Calculated properties

Crystal	Symmetry	Theory	Remark	Result
Cr$_{2}$CaLi$_{2}$O$_{8}$	P-3, trigonal	DFT (r2SCAN)	-	oxidation potential vs. Li metal 4.08 V; lower limit of the electrochemical stability window vs. Li 2.65 V; Li capacity of the first oxidation step 94 mAh/g; first-step Li uptake capacity 94 mAh/g
LiVO2F2	P21/m	r2SCAN+U	the crystal is unstable	oxidation potential vs. Li metal 4.34 V; lower limit of the electrochemical stability window vs. Li 4.12 V
Li$_{3}$VO$_{4}$ (trilithium vanadate)	Pmn2$_{1}$, orthorhombic	DFT (r2SCAN)	-	oxidation potential vs. Li metal 3.89 V; lower limit of the electrochemical stability window vs. Li 0.83 V; Li capacity of the first oxidation step 395 mAh/g; first-step Li uptake capacity 395 mAh/g
Li$_{2}$V$_{2}$O$_{9}$S	Cc, monoclinic	r2SCAN+U	the crystal is unstable	oxidation potential vs. Li metal 4.13 V; lower limit of the electrochemical stability window vs. Li 4.53 V